Simulation summary

MgScInSi [Pmmm], on the lattice of MgScInAl
functional: DFT-r2SCAN
mean distance to the nearest neighbour: 3.036 Å
mean distance from the Si site to its 12 nearest neighbours: 3.056 Å

CuIn$_{4}$Sb [C2/m], in the unit cell of AgIn$_{4}$Sb
functional: DFT-PBEsol
mean distance to the nearest neighbour: 3.025 Å
mean distance from the Cu site to its 12 nearest neighbours: 3.233 Å

Mg$_{2}$Cd$_{4}$S$_{3}$Se$_{3}$ [P3m1], +2% biaxial strain parallel to (0001), zero out-of-plane strain
functional: DFT-r2SCAN
mean distance to the nearest neighbour: 2.576 Å
shortest distance from S to its first shell of neighbours: 2.477 Å
longest distance from S to its first shell of neighbours: 2.597 Å

In$_{6}$PSb$_{5}$ [P3m1], in the unit cell of Ga$_{6}$PSb$_{5}$
functional: DFT-r2SCAN
mean distance to the nearest neighbour: 2.590 Å
mean distance from the In site to its 4 nearest neighbours: 2.613 Å

AgHg$_{2}$GaS$_{4}$ [I-42m], +2% biaxial strain parallel to (001), zero out-of-plane strain
functional: DFT-HSE06
mean distance to the nearest neighbour: 2.425 Å
shortest distance from Hg to its first shell of neighbours: 2.591 Å
longest distance from Hg to its first shell of neighbours: 2.591 Å

Zr$_{2}$CoSi$_{2}$ [Immm], in the unit cell of Zr$_{2}$PdSi$_{2}$
functional: DFT-r2SCAN
mean distance to the nearest neighbour: 2.531 Å
mean distance from the Co site to its 4 nearest neighbours: 2.351 Å

MgAgCl$_{3}$ [P-31m], +2.4% biaxial strain parallel to (11-20), zero out-of-plane strain
functional: DFT-r2SCAN
mean distance to the nearest neighbour: 2.513 Å
shortest distance from Cl to its first shell of neighbours: 2.508 Å
longest distance from Cl to its first shell of neighbours: 2.550 Å

BaSrCa$_{2}$As$_{2}$O [I4mm], in the unit cell of BaSrCa$_{2}$Sb$_{2}$O
functional: DFT-HSE06
mean distance to the nearest neighbour: 2.792 Å
mean distance from the As site to its 9 nearest neighbours: 3.410 Å

Sc$_{2}$AgAl [P4/mmm], in the unit cell of Sc$_{2}$CuAl
functional: DFT-r2SCAN
mean distance to the nearest neighbour: 2.873 Å
mean distance from the Ag site to its 8 nearest neighbours: 2.872 Å

HfTi$_{2}$GeC$_{4}$ [P3m1], in the unit cell of HfTi$_{2}$SiC$_{4}$
functional: DFT-r2SCAN
mean distance to the nearest neighbour: 2.006 Å
mean distance from the Ge site to its 4 nearest neighbours: 2.009 Å

MgCd$_{4}$Se$_{5}$ [I-4], in the unit cell of MgCd$_{4}$S$_{5}$
functional: DFT-r2SCAN
mean distance to the nearest neighbour: 2.495 Å
mean distance from the Se site to its 4 nearest neighbours: 2.526 Å

MgCdZn$_{2}$O$_{4}$ [I-4m2], +3% biaxial strain parallel to (001), zero out-of-plane strain
functional: DFT-r2SCAN
mean distance to the nearest neighbour: 2.125 Å
shortest distance from Cd to its first shell of neighbours: 2.285 Å
longest distance from Cd to its first shell of neighbours: 2.316 Å

ScSbS$_{2}$ [P1], in the unit cell of ScBiS$_{2}$
functional: DFT-PBEsol
mean distance to the nearest neighbour: 2.526 Å
mean distance from the Sb site to its 4 nearest neighbours: 2.826 Å

LiCuSe [F-43m], in the unit cell of LiCuS
functional: DFT-HSE06
mean distance to the nearest neighbour: 2.407 Å
mean distance from the Se site to its 8 nearest neighbours: 2.407 Å

BaO8S2Sr [R-3], at the lattice parameters of BaSrSe2O8
functional: DFT-r2SCAN
mean distance to the nearest neighbour: 1.703 Å
mean distance from the S site to its 4 nearest neighbours: 1.486 Å

ZnSiN2 [R-3m], +2.4% uniaxial strain along [0001], other dimensions held
functional: DFT-PBEsol
mean distance to the nearest neighbour: 1.999 Å
shortest distance from Si to its first shell of neighbours: 1.922 Å
longest distance from Si to its first shell of neighbours: 1.922 Å

MoNiGe2 [P4mm], on the lattice of MoNiCu2
functional: DFT-PBEsol
mean distance to the nearest neighbour: 2.458 Å
mean distance from the Ge site to its 12 nearest neighbours: 2.623 Å

Rb$_{4}$GaBr$_{5}$ [I4], in the unit cell of K$_{4}$GaBr$_{5}$
functional: DFT-HSE06
mean distance to the nearest neighbour: 3.151 Å
mean distance from the Rb site to its 6 nearest neighbours: 3.343 Å

ZrTiPt$_{2}$Si$_{2}$ [P-4m2], -4.5% biaxial strain parallel to (001), zero out-of-plane strain
functional: DFT-r2SCAN
mean distance to the nearest neighbour: 2.503 Å
shortest distance from Pt to its first shell of neighbours: 2.472 Å
longest distance from Pt to its first shell of neighbours: 2.564 Å

Rb$_{3}$K$_{3}$TeS$_{2}$Se$_{3}$ [R3], uniaxially strained by +1.5% along [1-100], zero transverse strain
functional: DFT-HSE06
mean distance to the nearest neighbour: 2.880 Å
shortest distance from Rb to its first shell of neighbours: 3.529 Å
longest distance from Rb to its first shell of neighbours: 4.506 Å

CaN6 [Fddd], on the lattice of SrN6
functional: DFT-HSE06
mean distance to the nearest neighbour: 1.383 Å
mean distance from the Ca site to its 8 nearest neighbours: 2.710 Å

Ni3Sn4 [C2/m], +2.4% shear strain between [010] and [100]
functional: DFT-r2SCAN
mean distance to the nearest neighbour: 2.578 Å
shortest distance from Sn to its first shell of neighbours: 2.533 Å
longest distance from Sn to its first shell of neighbours: 2.945 Å

MgSeO$_{4}$ (magnesium selenate) [I-4], +1.5% biaxial strain parallel to (001), zero out-of-plane strain
functional: DFT-r2SCAN
mean distance to the nearest neighbour: 1.688 Å
shortest distance from O to its first shell of neighbours: 1.636 Å
longest distance from O to its first shell of neighbours: 1.636 Å

CdHg2Se2Te [Imm2], on the lattice of MgHg2Se2Te
functional: DFT-PBEsol
mean distance to the nearest neighbour: 2.655 Å
mean distance from the Cd site to its 4 nearest neighbours: 2.697 Å

Rh$_{4}$CuAl$_{5}$ [P-6m2], in the unit cell of Ag$_{4}$CuAl$_{5}$
functional: DFT-r2SCAN
mean distance to the nearest neighbour: 2.684 Å
mean distance from the Rh site to its 12 nearest neighbours: 2.784 Å

CuNiH$_{3}$ [Pm-3m], in the unit cell of LiNiH$_{3}$
functional: DFT-r2SCAN
mean distance to the nearest neighbour: 1.742 Å
mean distance from the Cu site to its 12 nearest neighbours: 2.275 Å

CuGePS [R3m], +3.38% shear strain between [1-100] and [11-20]
functional: DFT-r2SCAN
mean distance to the nearest neighbour: 2.216 Å
shortest distance from Cu to its first shell of neighbours: 2.221 Å
longest distance from Cu to its first shell of neighbours: 2.285 Å

CrB (chromium monoboride) [Cmcm], +1.2% shear, axes [100] and [010]
functional: DFT-r2SCAN
mean distance to the nearest neighbour: 1.956 Å
shortest distance from Cr to its first shell of neighbours: 2.142 Å
longest distance from Cr to its first shell of neighbours: 2.258 Å

YLu$_{3}$Sb$_{2}$Se$_{2}$ [Cm], in the unit cell of YLu$_{3}$Sb$_{2}$Te$_{2}$
functional: DFT-r2SCAN
mean distance to the nearest neighbour: 3.018 Å
mean distance from the Se site to its 6 nearest neighbours: 3.022 Å

BaCa$_{3}$Zn$_{2}$ [P4mm], in the unit cell of BaSr$_{3}$Zn$_{2}$
functional: DFT-PBEsol
mean distance to the nearest neighbour: 3.309 Å
mean distance from the Ca site to its first shell of neighbours: 3.635 Å

Fr$_{2}$MoOI$_{5}$ [I4mm], uniaxially strained by -4.5% along [110], zero transverse strain
functional: DFT-HSE06
remark: not the ground state
mean distance to the nearest neighbour: 2.839 Å
shortest distance from Fr to its first shell of neighbours: 4.067 Å
longest distance from Fr to its first shell of neighbours: 4.210 Å

FeCo$_{4}$Zn$_{3}$ [P4/mmm]
functional: DFT-PBEsol
mean distance to the nearest neighbour: 2.430 Å
lattice constant a: 2.820 Å
mean distance from the Zn site to its first shell of neighbours: 2.580 Å